Simulation summary

gaseous Te(SiH3)Cl, name: chloro(silyl)tellurium by PBE0-D3(BJ)//ωB97X-D3(BJ) (remark: not checked against measurements) → vertical IP 8.58 eV, AIE 8.39 eV, EA_vert 0.88 eV, AEA 1.91 eV, anion VDE 3.01 eV
gaseous BMe2(OMe), name: methoxydimethylborane by ωB97M-V//ωB97X-D3(BJ) (remark: not checked against measurements) → vertical IP 10.40 eV, AIE 9.58 eV
gaseous CrO2(OH)2, name: dihydroxodioxochromium by PBE0-D3(BJ)//ωB97X-D3(BJ) (remark: not checked against measurements; the double hybrid and the other functionals disagree) → vertical IP 11.61 eV, AIE 10.97 eV, EA_vert 1.99 eV, AEA 2.79 eV, anion VDE 3.73 eV
gaseous BMe3(NH3), name: amminetrimethylboron by CCSD(T)//ωB97X-D3(BJ) (remark: not checked against measurements) → vertical IP 9.75 eV, AIE 8.52 eV
gaseous AsBr, name: arsenic monobromide by PBE0-D3(BJ)//ωB97X-D3(BJ) (remark: not checked against measurements) → vertical IP 8.88 eV, AIE 8.78 eV, EA_vert 1.21 eV, AEA 1.32 eV, anion VDE 1.42 eV
gaseous InF3(NCMe), name: (acetonitrile)trifluoroindium by B2GP-PLYP-D3(BJ)//ωB97X-D3(BJ) (remark: not checked against measurements; an electronic state is unsure) → vertical IP 12.97 eV
gaseous Sb(OH), name: hydroxoantimony by r2SCAN-D4//ωB97X-D3(BJ) (remark: not checked against measurements) → vertical IP 8.15 eV, AIE 8.07 eV, EA_vert 0.92 eV, AEA 1.03 eV, anion VDE 1.07 eV
gaseous Co(acac)2, name: bis(acetylacetonato)cobalt by PBE0-D3(BJ)//ωB97X-D3(BJ) (remark: not checked against measurements) → vertical IP 7.98 eV, AIE 7.40 eV